DFT results

Lu-substituted Ga0.75Sc0.25N in the zinc blende structure, with a Lu cation site fraction of 16.7% (no applied stress, one SQS realization with cell contents Ga28Sc12Lu8N48) was studied in r2SCAN meta-GGA (remark: not checked against measurements), where its energy above the wurtzite phase equals 74.5 meV per formula unit.
An inhibitor layer of (dimethylamino)trimethylsilane (bound by SiMe3(NMe2) + H* → SiC3H9* + C2H7N) on Cu2O(100) with 5.6 bridging OH per nm² (a model of copper's native oxide) (1.43 nm² cell) was studied in rev-vdW-DF2//r2SCAN+rVV10 (remark: r2SCAN+rVV10 missed its lab check on layers' densities and losses), where its saturation density of molecules, until sites are exhausted or further molecules bind over 0.5 eV more weakly than the first equals 2.8 molecules per nm².
An O atom (bonded to 3 Al at 1.75 to 2.05 Å; 2.9 Å from the defect's centre; 5.1 Å into the amorphous Al2O3 from the interface at the Ga face (0001) of GaN) at an O vacancy (charge 0; 3.6 Å into the amorphous Al2O3 from the interface at the Ga face (0001) of GaN) in a stack of Al2O3/GaN(0001) was studied in HSE06 ΔSCF (remark: atoms' shifts narrowly missed their lab check; one small model of the interface; the glass has partly ordered), where its O 1s core-level shift with respect to the mean binding energy in the interior of a-Al2O3 without the defect equals -0.83 eV.
SiH3F adsorbed on Si-terminated IrSi(011) (axes b < a < c) was studied in rev-vdW-DF2 (remark: this method missed its lab check; some starts fell apart, so it may be short-lived), where its adsorption energy (negative values indicate binding) equals -0.29 eV and its formation energy relative to HF(g), SiH4(g) and H2(g) equals -1.39 eV.
a single In dopant replacing a host atom 1.4 Å under the Mo(100) surface was studied in BEEF-vdW on rescaled rev-vdW-DF2 geometries (remark: the same calculation in rev-vdW-DF2 missed its lab check on pure metals), where its substitution energy E_sub with InH3 gas minus 3/2 H2 as the In reservoir and solid Mo as the Mo reservoir equals -1.29 eV and its segregation energy relative to the equivalent site 4.6 Å below the surface (negative if this site is favored) equals -0.72 eV.
oxygen vacancy (V_O) close to the interface between amorphous Al2O3 and amorphous In3GaZn2O8 (d = 2.3 Å from interface 1 into a-In3GaZn2O8, first shell 2 Ga / 1 Zn, EF = EV (a-In3GaZn2O8), μ ref. O2 molecule) was studied in r2SCAN meta-GGA (remark: one site in one model; not checked against measurements), where its ΔHf (q = 0) equals 3.79 eV.
Within PBE0-D3(BJ)/SMD//B3LYP-D4, the cleavage of the Ge–Ge bond in Ge(GeH3)F2-GeH3 (Ge cluster model) by F⁻ in aqueous solution (3 additional explicit water molecules, 1 M etchant, associative mechanism) (remark: this method missed its lab check) is found to have a ΔG(TS4) vs. separated reactants (H transfer, 25 °C) of 116.4 kJ mol⁻¹ and a product-complex free energy at 25 °C, referenced to the free reactants of 8.1 kJ mol⁻¹.
Within HSE06 hybrid DFT, N_O in amorphous In-Zn oxide (In:Zn = 2:1) (at an O site with original Zn–O bonds of 1.96 and 2.04 Å and In–O bonds of 2.13 and 2.20 Å, EF at the CBM, referenced to ½N2 and ½O2) (remark: a learned potential made the glass; not checked against measurements, and a related check on crystals missed; a single hole may be bound too weakly; one site in one model) is found to have a charged-state formation energy (q = 0) of 4.98 eV.